| compound | symmetry | system | theory | remark | result |
|---|---|---|---|---|---|
| Sc3TiIr4 | P4/mmm | - | r²SCAN | - | density of states within about 0.2 eV of the Fermi energy 0.401 states/eV per atom |
| rhombohedral CNTiZr | R3m, rhombohedral | lattice fixed to that of HfZrCN | PBEsol | - | density of states within about 0.2 eV of the Fermi energy 0.343 states/eV per atom; average vF 6.000 10⁵ m/s; direction-averaged ωp 5.650 eV; ωp (basal plane) 5.652 eV; intraband plasma energy for polarisation parallel to the c axis 5.645 eV; direction-averaged ρλ 10.20 10⁻¹⁶ Ω m² |
| tetragonal NbZn2 | I4/mmm, tetragonal | - | rev-vdW-DF2 | - | density of states within about 0.2 eV of the Fermi energy 0.312 states/eV per atom; average vF 6.553 10⁵ m/s |
| tetragonal Al3Mo4Ti | I4/mmm, tetragonal | - | r²SCAN | - | density of states within about 0.2 eV of the Fermi energy 0.555 states/eV per atom |
| trigonal Al3Fe2 | P-3m1, trigonal | - | PBEsol | not the ground state | density of states within about 0.2 eV of the Fermi energy 0.845 states/eV per atom; spin polarization around the Fermi energy -53.55 %; Voigt–Reuss–Hill shear modulus 59.90 GPa; VRH-averaged elastic modulus E 154.1 GPa; stiffness matrix element C11 201.8 GPa; stiffness matrix element C12 113.3 GPa |
| MnP-type NiSi | Pnma, orthorhombic | +1.5% biaxial strain parallel to (001) | PBEsol | - | density of states within about 0.2 eV of the Fermi energy 0.242 states/eV per atom; E_strain 4.929 meV atom⁻¹; average in-plane stress (tensile positive) 4.420 GPa |
| tetragonal Au2SnTe4Zn | I-42m, tetragonal | - | r²SCAN | - | density of states within about 0.2 eV of the Fermi energy 0.120 states/eV per atom |
| orthorhombic Al5MoNbRh | Pmm2, orthorhombic | - | LDA | - | density of states within about 0.2 eV of the Fermi energy 0.562 states/eV per atom |
| trigonal AlIn2NSb2 | P3m1, trigonal | - | rSCAN | - | density of states within about 0.2 eV of the Fermi energy 0.162 states/eV per atom |
| cubic CrIr3 | Pm-3m, cubic | +1.5% (110) biaxial strain, out-of-plane dimension fixed | r²SCAN | - | density of states within about 0.2 eV of the Fermi energy 0.692 states/eV per atom; average vF 5.761 10⁵ m/s; spin polarization around the Fermi energy 40.24 %; maximum atom-resolved spin moment 2.524 Bohr magnetons; E_strain 14.57 meV atom⁻¹; average in-plane stress (tensile positive) 10.80 GPa |
| tetragonal CaNi4P2Si | P4/mmm, tetragonal | - | PBEsol | - | density of states within about 0.2 eV of the Fermi energy 0.587 states/eV per atom; Voigt–Reuss–Hill shear modulus 65.22 GPa; VRH-averaged elastic modulus E 170.9 GPa; stiffness matrix element C11 260.6 GPa; stiffness matrix element C12 79.87 GPa; stiffness matrix element C13 105.0 GPa |
| rhombohedral ordered Sn0.4Si0.2Ge0.4 | R3m, rhombohedral | - | vdW-DF3-opt1 | - | density of states within about 0.2 eV of the Fermi energy 0.094 states/eV per atom |
| OsPt4 | I4/m | - | PBEsol | - | density of states within about 0.2 eV of the Fermi energy 0.988 states/eV per atom; Voigt–Reuss–Hill shear modulus 135.6 GPa; VRH-averaged elastic modulus E 356.0 GPa; stiffness matrix element C11 474.2 GPa; stiffness matrix element C12 229.2 GPa; stiffness matrix element C13 249.6 GPa |
| Ti2TaW2N5 | P3m1 | - | PBEsol | - | density of states within about 0.2 eV of the Fermi energy 0.402 states/eV per atom; Voigt–Reuss–Hill shear modulus 203.5 GPa; VRH-averaged elastic modulus E 508.4 GPa; stiffness matrix element C11 614.6 GPa; stiffness matrix element C12 183.5 GPa; stiffness matrix element C13 176.6 GPa |
| monoclinic Se6Sn2Zr | C2/m, monoclinic | - | LDA | - | density of states within about 0.2 eV of the Fermi energy 0.189 states/eV per atom |
| tetragonal BCCo2La4Zn2 | I4/mmm, tetragonal | - | PBEsol | - | density of states within about 0.2 eV of the Fermi energy 0.645 states/eV per atom |
| orthorhombic CGe5Si2 | Cmm2, orthorhombic | at a pressure of 12 GPa | SCAN+rVV10 | - | density of states within about 0.2 eV of the Fermi energy 0.041 states/eV per atom |
| cubic SbZr3 | Pm-3m, cubic | - | HISS | - | density of states within about 0.2 eV of the Fermi energy 1.034 states/eV per atom; average vF 3.060 10⁵ m/s |
| monoclinic AuInTe4 | C2/m, monoclinic | - | LDA | - | density of states within about 0.2 eV of the Fermi energy 0.529 states/eV per atom |
| cubic AsCu3Se4 | P-43m, cubic | at a pressure of 0.5 GPa | r²SCAN | - | density of states within about 0.2 eV of the Fermi energy 0.361 states/eV per atom |
| rhombohedral CrGeSTe | R-3m, rhombohedral | - | BLYP | - | density of states within about 0.2 eV of the Fermi energy 0.320 states/eV per atom; spin polarization around the Fermi energy 99.37 %; maximum atom-resolved spin moment 3.688 Bohr magnetons |
| orthorhombic ordered ScSi0.5Ge0.5 | Amm2, orthorhombic | sheared by +1.12% between the [010] and [001] axes | LDA | - | density of states within about 0.2 eV of the Fermi energy 0.531 states/eV per atom; average vF 4.207 10⁵ m/s |
| monoclinic Hf5Se | C2/m, monoclinic | - | r²SCAN | - | density of states within about 0.2 eV of the Fermi energy 0.912 states/eV per atom |
| Nb5Ni | P4/mmm | - | r²SCAN | - | density of states within about 0.2 eV of the Fermi energy 1.143 states/eV per atom |